DFT results

We ran HISS on monoclinic SnGe3SeTe3 in No. 6 (-1.5% isotropic strain within the (001) plane) and found that its calculated bandgap energy is 0.44 eV.
We ran WC on monoclinic CaSnP2O8 in No. 12 and found that its calculated minimum direct band gap is 3.794 eV.
We ran r²SCAN on KO2Cl in C2/c and found that its static k value is 4.5.
We ran WC on rhombohedral magnesium mercury sulfide MgHgS2 in No. 166 and found that its elastic constant C44 is -1.68 GPa.
We ran r2SCAN+D4 on monoclinic copper chloride CuCl3 in No. 12 (-3.6% strain along [001], no Poisson relaxation) and found that its magnetic moment per atom is 0.00 μB per atom.
We ran r²SCAN on Rb3Na3As2 in R-3m and found that its atomic volume is 37.5 Å³ per atom.
We ran r²SCAN on monoclinic cadmium beryllium selenide CdBeSe2 in No. 8 and found that its mass density is 5.187 g/cm^3, its ⟨d_NN⟩ is 2.344 Å, its unit-cell parameter a is 13.08 Å, its unit-cell parameter b is 3.918 Å, its unit-cell parameter c is 7.063 Å and its β (conventional cell) is 98.61 degrees.
We ran SOGGA11 on HfNbTi2C4 in Pmm2 and found that its calculated bandgap energy is 0.00 eV.